| formula | system | theory | remark | result |
|---|---|---|---|---|
| reaction SiH3CH3* → CH3* + SiH3* on Ru/Si-terminated CsCl-type RuSi(110) precovered with 3.1 PF3 per nm² | surface cell area 0.97 nm² | r2SCAN+rVV10//rev-vdW-DF2 | the same calculation in rev-vdW-DF2 missed its lab check on clean surfaces' barriers; the surface itself rearranges | E$_{TS}$ − E(separately adsorbed products) 0.61 eV; transition-state energy relative to the gas-phase reactant -0.27 eV; change in apparent activation energy relative to the clean surface, both measured from the gas phase 0.14 eV |
| I abstraction from CH$_3$CH$_2$I* forming C$_2$H$_5$* and I* on Mo(110) functionalized with 2.3 acac per nm² | 1.75 nm² cell, acac: acetylacetonate | r2SCAN+rVV10//rev-vdW-DF2 | the same calculation in rev-vdW-DF2 missed its lab check on clean surfaces' barriers; the layer rearranges into a higher form than its reference, and a lower one may exist; the layer has a lower arrangement that the search missed | E$_{TS}$ − E(separately adsorbed products) 3.07 eV |
| Si$_3$H$_8$(ads) → SiH$_3$SiH$_2$SiH$_2$(ads) + H(ads) on MoSi$_2$(112) (tetragonal, Si termination, Br precoverage 6.5 nm⁻²) | surface cell area 1.24 nm² | RPBE//rev-vdW-DF2 | the surface itself rearranges; the layer rearranges into a higher form than its reference, and a lower one may exist; the layer has a lower arrangement that the search missed | E$_{TS}$ − E(separately adsorbed products) 1.09 eV |
| surface step SiH$_2$Cl$_2$* → SiH$_2$Cl* + Cl* on the Ni termination of δ-Ni$_2$Si(100) (cell axes b < a < c) covered beforehand with 2.9 PF$_3$ per nm² | surface cell area 1.05 nm² | r2SCAN+rVV10//rev-vdW-DF2 | the same calculation in rev-vdW-DF2 missed its lab check on clean surfaces' barriers; the layer rearranges into a higher form than its reference, and a lower one may exist; the barrier may be too low, as DFT didn't follow the whole path | E$_{TS}$ − E(separately adsorbed products) 1.25 eV; transition-state energy relative to the gas-phase reactant -1.11 eV; change in apparent activation energy relative to the clean surface, both measured from the gas phase 0.38 eV |
| the reaction Si3H8* → SiH3SiH2SiH2* + H* on Ni/Si-terminated NiSi(111) precovered with 1.7 CH2CHCH2 per nm² | 1.16 nm² cell | RPBE//rev-vdW-DF2 | the saddle has no imaginary mode on a rigid slab; the saddle is mainly another motion than the bond's breaking | E$_{TS}$ − E(separately adsorbed products) 1.35 eV |
| the reaction CH3OH* → CH3* + OH* on Ru(10-15) precovered with 2.4 Me-amd per nm² | 1.69 nm² cell, Me-amd: N,N'-dimethylacetamidinate | RPBE//rev-vdW-DF2 | - | E$_{TS}$ − E(separately adsorbed products) 1.86 eV; transition-state energy relative to the gas-phase reactant 1.60 eV |
| reaction cyclo[C(CH2)CCHCHCH]* → cyclo[C(CH)CCHCHCH]* + H* on Si-terminated PtSi(011) (axes b < a < c) precovered with 15.8 Si per nm² | surface cell area 1.58 nm² | optB88-vdW//rev-vdW-DF2 | the same calculation in rev-vdW-DF2 missed its lab check on clean surfaces' barriers; the surface itself rearranges; the layer rearranges into a lower form than its reference; an adsorbed state may be short-lived; the layer rearranges into a higher form than its reference, and a lower one may exist; the search may have missed a lower arrangement of the layer | E$_{TS}$ − E(separately adsorbed products) 1.07 eV |
| Al(CH$_3$)$_3$* → Al(CH$_3$)$_2$* + CH$_3$* over Al$_3$Sc(111) terminated by Al and Sc, N(CH$_3$)$_2$ precoverage 4.3 nm⁻² | surface cell area 1.16 nm² | r2SCAN+rVV10//rev-vdW-DF2 | the same calculation in rev-vdW-DF2 missed its lab check on clean surfaces' barriers; the saddle has no imaginary mode on a rigid slab; the layer rearranges into a higher form than its reference, and a lower one may exist; the barrier may be too low, as DFT didn't follow the whole path | E$_{TS}$ − E(separately adsorbed products) 1.33 eV; transition-state energy relative to the gas-phase reactant 0.28 eV |